{"formula": "In2TeSe", "sg": "P-6m2", "xc": "r²SCAN+rVV10", "mass per unit volume [g/cc]": 5.58, "decomposition energy ΔE_d (compound minus competing phases) [meV per atom]": 19, "atomisation energy per atom [eV/atom]": 3.15}
{"formula": "Nd5Bi3", "sg": "P63/mcm", "xc": "r2SCAN", "mass per unit volume [g/cc]": 8.71, "decomposition energy ΔE_d (compound minus competing phases) [meV per atom]": -13, "Fermi-level density of states [per eV per atom]": 0.83}
{"formula": "Zr5Pt3", "sg": "P63/mcm", "xc": "r2SCAN", "mass per unit volume [g/cc]": 10.87, "decomposition energy ΔE_d (compound minus competing phases) [meV per atom]": 17, "atomisation energy per atom [eV/atom]": 6.58, "Fermi-level density of states [per eV per atom]": 0.97}
{"formula": "Bi4As2S3", "sg": "P-3m1", "xc": "r²SCAN+rVV10", "mass per unit volume [g/cc]": 7.57, "decomposition energy ΔE_d (compound minus competing phases) [meV per atom]": 60, "atomisation energy per atom [eV/atom]": 3.05}